## elementary step CH3CH* → CH2CH* + H* on the Al/Cu-terminated η2-CuAl(001) surface, with cell axes ordered b < c < a
rev-vdW-DF2 results
remark: not checked against measurements
ΔE of reaction with adsorbates at infinite separation: 0.43 eV

## ZrSiO4 (I41/amd), vacancy of Si, net spin 0 μB at charge -2 and 1 μB at charge -3, in a metastable form at charge -2
DFT-HSE06 results
remark: one charge is never the lowest (negative U); a lower electronic state was found; the carrier changes its orbital on the way; one vibration describes it poorly; such barriers missed their lab check, and real ones can be far lower
electron capture barrier from Marcus theory (initial charge state -2): 0.05 eV
classical hole-capture energy barrier from the crossing of the configuration-coordinate curves, initial charge -3: 0.03 eV
Marcus activation energy for hole capture by the defect in charge state -3: 0.13 eV

## reaction Al(N(CH3)2)(acac)* → Al(N(CH3)2)* + acac* on Al-terminated Ni2Al3(10-11), acac: acetylacetonate
harmonic transition-state theory on rev-vdW-DF2 results
remark: this method missed its lab check on barriers
log10(k1/s⁻¹), forward step, T = 200 °C: 1.2
log10(k1/s⁻¹), forward step, T = 300 °C: 3.4
log10(k1/s⁻¹), forward step, T = 400 °C: 4.9
log10 of the reverse reaction rate per site in s⁻¹ at unit coverages and 300 °C: 4.7

## rhombohedral barium titanate, Ru interstitial
DD-RSH-CAM results
remark: a lower state may be missing; a further charge may be stable; the carriers may be the host's own; a charge may not be stable; this method missed its lab check
highest stable charge q: 6 e

## Si3≡Si• dangling bond near the HfO2/Si(001) interface, 0.7 Å into the Si from interface 2, the lower (001) face of Si against HfO2, total charge 0, reaction: Si• + H2O → Si-OH + H
LC-ωPBE results
remark: one path at one site in one model; the bonds that change differ from those named; the released atom ends up bonded, not free; only one step of a longer route, starting from an intermediate; not checked against measurements
activation energy for the reverse reaction, Ea,r: 1.87 eV

## interstitial Co in amorphous Y2O3, midgap Fermi level
HSE06 on r2SCAN geometries results
remark: not checked against measurements; a learned potential made the glass
equilibrium charge state: 2 e

## amorphous indium zinc oxide with an atomic In:Zn ratio of 1:3, O atom (bonded to 2 In and 2 Zn; 3.25 Å from the defect) at an O vacancy (charge +2; the missing O was bonded to 1 In and 3 Zn; nearest metals Zn at 2.2 Å, Zn at 2.4 Å, Zn at 2.4 Å, In at 2.6 Å and Zn at 3.1 Å)
DFT-r2SCAN results
remark: such values missed their lab check; a learned potential made the glass
¹⁷O QCC (C_Q): -2.78 MHz
η (EFG): 0.45

## a Ge dangling bond (backed by three O) with added F near the interface of GeO2 on Ge(110), 2.0 Å into the amorphous GeO2 from interface 2
HISS results
remark: one site in one model; shallow levels aren't counted; a lower structure may be missing
single stable charge state over the full range of EF in the Ge gap: 0.00 e

## InP (indium phosphide) (F-43m), brittle cleavage parallel to the (111) crystallographic plane, stepped cut, 8.35 Å × 8.35 Å cell with a cell angle of 60°
DFT-r2SCAN results
remark: not checked against measurements; may depend on the slab's thickness
relaxed work of separation W_sep for the lowest-energy structure found with r2SCAN (both surfaces combined): 1.788 J/m^2

## H-covered InN(000-1), reaction GeH4(g) + H* → GeH3* + H2(g) (exchange with a surface group; the molecule's H atom bonds to the surface group's H atom, and the rest of the molecule stays on the surface) at a surface N atom, H on three top atoms in four, 1.30 nm² cell
r2SCAN+rVV10 results
zero-point correction to E_ads before reaction: 0.03 eV
zero-point vibrational energy (ZPVE) correction to the reaction energy between separated reactants and separated products: -0.19 eV

## Ga vacancy near the pseudomorphic Al0.25Ga0.75N/GaN(0001) interface, Al0.25Ga0.75N side, 1.6 Å from interface 1, adjacent GaN (0001) with Ga polarity, 4 N bonded site
HISS results
remark: one site in one model; a broken-symmetry spin state; the same calculation in HSE06 missed its lab check
U_eff (q = 0): 0.24 eV

## α-cristobalite SiO2(101) slab with 4.9 single Si–OH groups per square nanometer of surface, reaction O-H* + SiH2(NMe2)2 → O-SiH2(NMe2)* + HNMe2 (first ligand exchange), 1.63 nm² surface cell
HSE06-D3(BJ)//r2SCAN+rVV10 with a ωB97M-V cluster correction results
remark: r2SCAN+rVV10 missed its lab check on barriers; other bonds change too; the saddle may be that of another motion
Ea from an intermediate: 0.54 eV
TS energy relative to isolated reactants: -0.67 eV
reverse reaction barrier, measured from an intermediate: 1.26 eV
overall kinetic barrier (largest E_later − E_earlier over all pairs of states, counting desorption): 0.97 eV